Calculated properties

Within SCAN, 6H-SiC in P63mc (started as P63mc) (remark: doubtful: it includes the strain energy of another functional's geometry) is found to have a relative energy E_rel (reference: R3m structure) of -1.73 meV atom⁻¹.